First-principles data

When the gas-phase proton-transfer reaction Ta(CH3)3ClI + HI → Ta(CH3)3I2 + HCl is calculated with ωB97X-D3(BJ), the Ta-I distance (new bond, first product) is 2.67 Å, the Mayer bond order between the newly bonded Ta and I atoms in the first product is 1.14, the net atomic charge of Ta in the first product by Hirshfeld partitioning is 0.61 e, the d(H–Cl) of the new bond in the second product is 1.28 Å and the MBO(H–Cl) for the new bond in the second product is 0.99.